Crystal, Space group, Case, Theory, Remark, Result
c-Si, -, "vacancy complexed with B at a substitutional site, μ_tot(q = 0) = 1 μB, μ_tot(q = -1) = 2 μB", DD-r2SCAN + one-dimensional multiphonon theory with HSE06 coupling, "the spin is unsure; the carrier changes its orbital on the way; from an extrapolated curve; such values missed their lab check badly, and real capture can be far faster", "electron capture cross-section σ_n at 300 K via direct multiphonon emission, defect charge q = 0 before capture 7.3e-16 cm²"
bare Pt(111), -, "etch step CH3F(g) → CH3 (on 1 Pt) + F (on 1 Pt) (CH3F breaking its C-F bond), 1.07 nm² cell", transition-state theory on r2SCAN+rVV10, not checked against measurements; its electronic state is in doubt, "log10 of the rate per vacant site in s⁻¹ for barrier crossing from the gas phase, 1 Torr and 25 °C -21.3; log10 of the rate per vacant site in s⁻¹ for barrier crossing from the gas phase, 1 Torr and 250 °C -10.7; log10 of the rate per vacant site in s⁻¹ for barrier crossing from the gas phase, 1 Torr and 600 °C -4.8; log10 k (k in s⁻¹) at 25 °C, starting from the adsorbed state -17.0; log10 k (k in s⁻¹) at 250 °C, starting from the adsorbed state -4.5; log10 k (k in s⁻¹) at 600 °C, starting from the adsorbed state 2.2"
"p(2×2)-O/Ir(111) (0.25 ML, fcc hollow)", -, "N atom (in N2; bonded to N) of reacted N2O (split into N2 (on Ir) and O (on Ir)), areal coverage of 0.98 per square nanometer", r2SCAN ΔSCF on r2SCAN+rVV10 geometries, not checked against measurements; other products may be lower, "core-level N 1s binding-energy shift (relative to N bonded to N and O in gaseous N2O, after adding the adsorbate-free surface's work function) -7.88 eV; initial-state part of the N 1s shift (relative to N bonded to N and O in gaseous N2O, after adding the adsorbate-free surface's work function) -2.83 eV; final-state (screening) part of the N 1s shift (relative to N bonded to N and O in gaseous N2O, after adding the adsorbate-free surface's work function) -5.05 eV"
solid Ga(MeCN)Cl3, -, "molecular crystal, space group P21/c", rev-vdW-DF2, -, volumetric mass density 1.969 g/cm3; unit cell dimension along the unique axis 9.130 Å; lowest optic mode frequency at the Brillouin-zone centre 14 cm⁻¹
gas-phase dissociation GeH2Me2⁺ → GeHMe2 + H⁺, -, -, ωB97M-V//ωB97X-D3(BJ), not checked against measurements, fragmentation energy at 0 K 7.44 eV
densified amorphous SiO2, -, "one HCl molecule, at one cell's bottleneck, in a ring of 11 Si and 11 O atoms, centred 1.39 Å from the nearest atom of the undisturbed glass, closest contact H to O 2.03 Å", r2SCAN+rVV10, "not checked against measurements; the glass is a bond-switching model; for the intact gas, which may also react with the glass", "permeation activation energy E_P (maximum along the most favorable pathway through the glass, measured from the free gas) 3.11 eV; energy barrier for diffusion along the easiest path through the glass (highest point minus lowest-energy site) 2.87 eV; ΔE_ZPE for the barrier to permeation 0.08 eV"
hexafluorobutadiene adsorbed on bare β-Ga2O3(010), -, "coverage 0.73 per nm², reacted: split into F (on Ga) and C4F5 (on Ga and O), 1 C-F bond opened", ωB97M-V//r2SCAN+rVV10, "not checked against measurements; the surface is metastable, as it has a lower form; other products may be lower", E_ads for reactive adsorption from the gas phase (negative if exothermic) -3.93 eV
reaction NH2* + NH* → NH3* + N* on N/Ti-terminated TiN(100), -, -, RPBE//rev-vdW-DF2, not checked against measurements, "surface reaction energy ΔE, each adsorbate in its own cell 1.06 eV"
Re2Al, I4/mmm, off-center N on the Al site, RPBE + defect scattering theory, not checked against measurements, direction-averaged residual resistivity per atomic percent in the dilute limit 22.5 μΩ cm per at.%
polar Pca2₁ ZrO2 containing Bi on 18.8% of cation sites together with compensating O-site vacancies on 4.69% of O sites, -, "mechanically free, single Zr26Bi6O61 SQS, monodomain, long axis as 1, polarization as 3, sign of P taken from the fluorite reference", r2SCAN+rVV10, "not checked against measurements; a more distorted form of the stress-free polar phase is lower; uncertain, as one strain is very soft", piezoelectric strain constant d33 0.1 pm/V; piezoelectric strain constant d31 -4.3 pm/V; piezoelectric strain constant d32 -11.3 pm/V; piezoelectric strain constant d15 -15.6 pm/V; piezoelectric strain constant d24 5.9 pm/V
reaction iPr-dad* → CH3CH(CH3)NCHCHNC(CH3)CH3* + H* on Al/Ni-terminated NiAl(110), -, "iPr-dad: 1,4-diisopropyl-1,4-diazabutadiene", optB88-vdW//rev-vdW-DF2, the same calculation in rev-vdW-DF2 missed its lab check, activation energy from the adsorbed reactant 0.80 eV; transition-state energy relative to the gas-phase reactant -1.45 eV
the gas-phase dissociative ionization e⁻ + SiMe(OMe) → Si(OMe)⁺ + CH3 + 2 e⁻, -, -, PBE0-D3(BJ)//ωB97X-D3(BJ), not checked against measurements, thermochemical threshold at 0 K 9.42 eV
transfer of one CH3CH(CH2)CH3 ligand from adsorbed Sc(CH3CH(CH2)CH3)Cl2 onto the Al/Sc-terminated Al3Sc(111) surface to leave adsorbed ScCl2, -, -, harmonic transition-state theory on r2SCAN+rVV10//rev-vdW-DF2, the same calculation in rev-vdW-DF2 missed its lab check on barriers; an earlier saddle may be higher, "log10 of the forward rate constant in s⁻¹ at 200 °C 10.4; log10 of the forward rate constant in s⁻¹ at 300 °C 10.7; log10 of the forward rate constant in s⁻¹ at 400 °C 10.9; common logarithm of the rate constant of the back reaction in s⁻¹ per site, at 300 °C and unit coverages 12.1"
aqueous cleavage of the Si-C bond of Si(CH2SiH3)(OH)2-CH2SiH3 (a cluster model of SiC or SiCO) by water (helped by H2PO4⁻), -, dissociative route in 1 M etchant with 3 extra explicit solvent waters, r2SCAN-D4/SMD//B3LYP-D4, "this method missed its lab check; no saddle was found, so a constrained structure stands in for it", Gibbs free energy of TS2 (Si–O bond formation and 3 H transfers) relative to the separated reactants at 25 °C 98.4 kJ/mol
"Sb-doped Si (Fd-3m, 3.9×10²⁰ cm⁻³, 0.781 at.% substitutional Sb)", -, "neutral dopants arranged periodically, fixed undoped r2SCAN cell, without spin-orbit interaction", TASK on r2SCAN geometries, not checked against measurements, penetration of the Fermi level into the rigid conduction band of the undoped host filled with as many electrons 0.168 eV; g(E_F) of the undoped host in the rigid-band model at equal electron concentration 4e+21 per eV per cm³
amorphous InGaZnO_x (In/Ga/Zn molar ratio 1/3/6), -, "Zn atom (bonded to 4 O; 2.47 Å from the defect) at interstitial H (charge +1; as a hydroxyl; nearest metals Zn at 2.5 Å, Zn at 2.5 Å, In at 2.7 Å, Ga at 2.9 Å and Zn at 3.0 Å)", r²SCAN, "such values missed their lab check; a learned potential made the glass; the structure isn't a minimum in HSE06; the sign means little, as η is near 1", ⁶⁷Zn quadrupole coupling C_Q (eQV_zz/h) -26.1 MHz; EFG tensor asymmetry 0.97
the gas-phase dissociative electron attachment e⁻ + Co(CO)(NO)(OH2) → Co(CO)(OH2)⁻ + NO, -, -, CCSD(T)//ωB97X-D3(BJ), not checked against measurements; some of this molecule's thresholds have a large triples correction; a ground state's spin is unsure, thermochemical threshold at 0 K 1.26 eV
oxygen-deficient Al-doped rutile TiO2 (2 Ti-site Al and 1 O vacancy in 8 f.u.), -, "coherent epitaxial (101) film on MoO2, most stable of the arrangements tested, P1 structure", GGA-PBEsol, not checked against measurements, computed E_g 2.25 eV
"cleavage of hydrogen from surface-bound CHNH2, with CNH2 and H both staying adsorbed, on tetragonal WSi2(112) terminated by silicon", -, -, harmonic transition-state theory on rev-vdW-DF2, this method missed its lab check on barriers, "common logarithm of the rate constant of the back reaction in s⁻¹ per site, at 300 °C and unit coverages 3.8"
amorphous Ga-Zn mixed oxide with a molar Ga-to-Zn ratio of 1:1, -, "O atom (neighbours Ga at 1.90 Å (which has 4 O), Ga at 1.92 Å (4 O), Ga at 2.12 Å (4 O), Zn at 2.38 Å (5 O); 1.84 Å from the defect) at an O vacancy (charge +1; the missing O was bonded to 1 Ga and 2 Zn; nearest metals Ga at 1.6 Å, Zn at 1.6 Å, Zn at 2.5 Å, Ga at 3.3 Å and Ga at 3.3 Å)", r²SCAN, a learned potential made the glass; this form is never the stable one in HSE06, s-projected atomic spin population (PAW sphere) 0.011 electrons; atomic p spin population (PAW sphere) 0.077 electrons
clean W(110) surface, -, "Cl atom (bonded to Mo) of intact adsorbed MoO2Cl2, areal coverage of 0.88 per square nanometer", r2SCAN+rVV10, "partly dissociated, with a bond stretched by over 18%; at best metastable, as a reacted form is lower", bonded Cl–Mo distance 2.30 Å; height h above the top non-H atom of the adsorbate-free slab 3.5 Å
amorphous In-Zn mixed oxide with a molar In-to-Zn ratio of 2:1, -, "O atom (bonded to 2 In and 1 Zn; 3.81 Å from the defect) at an O vacancy holding two H (charge 0; as two H on metals; the missing O was bonded to 2 In and 2 Zn; nearest metals In at 2.1 Å, Zn at 2.2 Å, Zn at 2.3 Å, In at 2.3 Å and Zn at 3.3 Å)", LAK on r2SCAN geometries, such values missed their lab check; a learned potential made the glass, ¹⁷O quadrupolar coupling constant C_Q 4.05 MHz
ZrCuGa, P63/mmc, r2SCAN structure, GGA-PBEsol, the lattice has imaginary phonons at 295 K in one or more functionals, "ρλ along the a axis at constant λ 12.0 ×10⁻¹⁶ Ω m²; ρλ along the c axis at constant λ 8.48 ×10⁻¹⁶ Ω m²; product of bulk resistivity and electron mean free path ρ_0λ (constant λ, conductivity averaged over directions) 10.6 ×10⁻¹⁶ Ω m²"
gaseous WOCl4(C2H4), -, name: tetrachloro(ethylene)oxotungsten, r2SCAN-D4//ωB97X-D3(BJ), not checked against measurements, "first vertical ionization energy 10.06 eV; ionization energy (adiabatic, cation rearranged) 9.10 eV; vertical EA 2.98 eV; adiabatic EA 3.27 eV; E(neutral) − E(anion) at the anion's equilibrium geometry 3.42 eV"
the reaction Ni(CH2CHCH2)2* → Ni(CH2CHCH2)* + CH2CHCH2* on Ni/Si-terminated NiSi(111), -, -, r2SCAN+rVV10//rev-vdW-DF2, this method puts whole depositions too far uphill, "surface reaction energy ΔE, each adsorbate in its own cell -1.85 eV"
amorphous Al2O3 with 7.2 OH per nm², -, "reaction Ru(tmm)(CO)3 → Ru(tmm)(CO)2* + CO (Ru(tmm)(CO)3 = tricarbonyl(trimethylenemethane)ruthenium) at a full inhibitor layer of acetylacetone (enol) (bound by Hacac + OH* → C5H7O2* + H2O; 3.6 per nm²), 1.11 nm² cell", optB88-vdW//r2SCAN+rVV10, "not checked against measurements; a higher saddle may lie on the way; a surface atom is drawn up, over an unknown barrier; an unconfirmed saddle; one patch of a glass that a learned potential made; the slab has a lower form", "ΔE_TS (vs. separated reactants) 1.84 eV; reaction barrier from the adsorbed state 2.56 eV; transition-state energy difference between the inhibited and uninhibited surfaces (inhibited − uninhibited, each at its best site) 1.27 eV"
(001)-oriented ferroelectric BaTiO3 film (P4mm) sandwiched between short-circuited iridium-terminated IrAl(001) electrodes, -, "17 cation-containing layers counted from one interface to the other in the polarization direction, TiO2 facing the electrodes, IrAl of CsCl type strained into registry with the film, atomically abrupt, monodomain", r2SCAN+rVV10, not checked against measurements; the electrode is strained by up to 6.2%, cation ⟨q_Bader⟩ in cation layer 1 2.16 e; cation ⟨q_Bader⟩ in cation layer 2 1.57 e; cation ⟨q_Bader⟩ in cation layer 3 2.29 e; cation ⟨q_Bader⟩ in cation layer 4 1.56 e; cation ⟨q_Bader⟩ in cation layer 5 2.30 e; cation ⟨q_Bader⟩ in cation layer 6 1.56 e
4H-SiC(0001) with each outermost Si capped by one OH, -, "Al atom (bonded to 3 Cl, and to 3 O of the surface) of intact adsorbed AlCl3, areal coverage of 1.02 per square nanometer", r2SCAN+rVV10, an idealized termination, d_min(Al–Cl) 2.22 Å; longest Al–Cl bond length 2.23 Å; distance from Al to the nearest surface O atom 2.04 Å; longest Al–O bond length to the surface 2.05 Å; height h above the top non-H atom of the adsorbate-free slab 1.3 Å
melt-quenched amorphous InGaZnO4 (quench rate 3 K/ps), -, "O atom (bonded to 2 In and 1 Ga; 3.93 Å from the defect) at interstitial H (charge +1; as a hydroxyl; nearest metals Ga at 2.4 Å, In at 2.6 Å, Zn at 2.7 Å, Zn at 2.7 Å and Ga at 2.9 Å)", r²SCAN, "not checked against measurements; a learned potential made the glass; without the cell's charged background, about 0.2 eV higher per unit of positive charge; with the core hole its sign may differ", "initial-state oxygen 1s core-electron binding energy minus its mean value in the film without defects -0.38 eV; ΔE_B(O 1s, initial state) with respect to the same site in the defect-free cell -0.17 eV"
(2×1)-reconstructed Ge(100) surface with each dimer atom capped by a single H, -, "etch step (*Ge)2(*GeH)GeH + HF(g) + H2O(g) → (*Ge)2(*GeH)GeF + H2(g) + H2O(g) (HF replacing H, with H2O as the proton's relay), lateral cell size: 1.28 nm²", HSE06-D3(BJ)//r2SCAN+rVV10, "its k-points omit Γ, so the gap may be too wide", "lowest unoccupied eigenvalue of the reacted slab, referenced to the vacuum level, with no gas-phase products present -3.66 eV"
bixbyite In2O3, Ia-3, "F on O's site next to Mg on In's site, in its lowest form at each charge", HSE, not checked against measurements, "lowest principal value of the force dipole tensor at defect charge q = 0 (positive when it dilates the crystal) -4.3 eV; P_2 (q = 0), elastic dipole tensor eigenvalue with P_1 ≤ P_2 ≤ P_3 (positive for expansion) -3.2 eV; elastic dipole tensor, max. principal value (q = 0, > 0 for expansion) -2.6 eV"
reaction Al(C2H5)2(EtCp)* → Al(C2H5)(EtCp)* + C2H5* on Al/Ir-terminated IrAl(110), -, -, harmonic transition-state theory on rev-vdW-DF2, this method missed its lab check on barriers, "log10 of the forward rate constant in s⁻¹ at 200 °C 8.4; log10 of the forward rate constant in s⁻¹ at 300 °C 9.3; log10 of the forward rate constant in s⁻¹ at 400 °C 10.0; common logarithm of the rate constant of the back reaction in s⁻¹ per site, at 300 °C and unit coverages 6.3; log10 of the reactive sticking probability at 300 °C 0.0"